DFT results

HfTi2N3 (P-3m1), neutral Ti-on-Hf antisite, 24-atom cell by PBE -> density of states within about 0.4 eV of the Fermi energy 0.385 states/eV per atom
Nb4S3Se5 (P3m1), As-for-Se substitution (As_Se) (site 5 of 5), 1 out of 15 by PBE+D3(BJ) -> density of states within about 0.4 eV of the Fermi energy 0.719 states/eV per atom
Si2GeSn (R3m), Sb substituting for Ge, under -2.4% of biaxial strain in the (0001) plane, 14.3% Sb by PBEsol -> density of states within about 0.4 eV of the Fermi energy 0.213 states/eV per atom
GeSi5C5Sn (P3m1), neutral vacant Si site (Va_Si) (site 3 of 5), simulation box of 36 atoms by PBE -> density of states within about 0.4 eV of the Fermi energy 0.160 states/eV per atom
1T'-MoTe2, neutral C at an interstitial site (C_i), simulation box of 24 atoms by rVV10 -> density of states within about 0.4 eV of the Fermi energy 0.371 states/eV per atom
B2 ZrRu by PBEsol -> density of states within about 0.4 eV of the Fermi energy 0.375 states/eV per atom
lanthanum copper silicide LaCu2Si2 (I4/mmm) by PBE -> density of states within about 0.4 eV of the Fermi energy 0.281 states/eV per atom
Si2CGe (Cm), neutral antisite Si on the C sublattice (Si_C), 32-atom supercell, +2% in-plane biaxial strain, (10-10)-oriented in the ordered crystal's frame by optB88-vdW -> density of states within about 0.4 eV of the Fermi energy 0.185 states/eV per atom
Ge2SiC (Cm) by GFN1-xTB (tight binding) -> density of states within about 0.4 eV of the Fermi energy 0.070 states/eV per atom
CuSn4 intermetallic (Ccce) by BLYP -> density of states within about 0.4 eV of the Fermi energy 0.494 states/eV per atom
TaMoS3Se (P3m1), Sc substituting for Ta, 1 in 4 by LDA -> density of states within about 0.4 eV of the Fermi energy 0.263 states/eV per atom
Hf3TaSe7Te (P3m1), neutral vacant Se site (Va_Se) (site 5 of 7), simulation box of 36 atoms by rVV10 -> density of states within about 0.4 eV of the Fermi energy 0.426 states/eV per atom
Mg3Zr3Tl2 intermetallic (Amm2), Nb-for-Zr substitution (Nb_Zr) (site 1 of 2), 8.33% Nb-doped by LAK -> density of states within about 0.4 eV of the Fermi energy 0.616 states/eV per atom
BaHfAl4 intermetallic (R3m), neutral Ba self-interstitial (Ba_i), biaxial ε_∥ = +1% on (111), 24 atoms/cell by PBEsol -> density of states within about 0.4 eV of the Fermi energy 0.547 states/eV per atom
alpha-Ta2C, N-for-C substitution (N_C), 1 out of 9 by r2SCAN -> density of states within about 0.4 eV of the Fermi energy 0.260 states/eV per atom
BiSb3Te6 (Cm), neutral antisite Bi on the Sb sublattice (Bi_Sb) (site 2 of 3), simulation box of 30 atoms by PBE+D3(BJ) -> density of states within about 0.4 eV of the Fermi energy 0.177 states/eV per atom
hafnium aluminum germanide Hf8Al3Ge (P422) by revPBE -> density of states within about 0.4 eV of the Fermi energy 0.807 states/eV per atom
Al4Hf2C5 (R-3m), N substituting for C (next to 6 Hf), 20% N by PBEsol -> density of states within about 0.4 eV of the Fermi energy 0.130 states/eV per atom
TaSi5C6 (P3m1) by PBE (remark: doubtful: the average over energy may be far from the value at the Fermi level itself, and can even change the other way) -> density of states within about 0.4 eV of the Fermi energy 0.182 states/eV per atom
Nb6CN2 (P-3m1), neutral C self-interstitial (C_i), simulation box of 36 atoms by PBEsol -> density of states within about 0.4 eV of the Fermi energy 0.420 states/eV per atom
tantalum carbide TaC (P3m1), neutral vacant Ta site (Va_Ta) (site 1 of 5), simulation box of 30 atoms by LAK -> density of states within about 0.4 eV of the Fermi energy 0.358 states/eV per atom
CSi3 (P3m1), neutral Si vacancy (next to 3 C), 36-atom cell by PBEsol -> density of states within about 0.4 eV of the Fermi energy 0.174 states/eV per atom
C15 CaAl2 (Fd-3m), Pb-for-Al substitution (Pb_Al), 1 out of 32 by r2SCAN -> density of states within about 0.4 eV of the Fermi energy 0.446 states/eV per atom
Al (Fm-3m) by r2SCAN -> density of states within about 0.4 eV of the Fermi energy 0.383 states/eV per atom